DFT results

GeSe (amorphous), reaction Ge-Se + NH3 → Ge-NH2 + H-Se of one molecule with one Ge-Se bond, at one 2.4 Å bond picked as typical, with the attacked Ge bonded to 2 Se and 2 Ge, and the leaving Se to 2 Ge at an angle of 96° to the bond, in the product; r²SCAN+rVV10 (remark: a learned potential made the glass; other bonds change too; the attacked bond doesn't fully break); partial charge of the attacked germanium from Bader analysis 0.60 e; leaving Se Bader charge -0.18 e; Bader charge on the N atom of the molecule -1.38 e; net Bader charge on the transferring H 0.00 e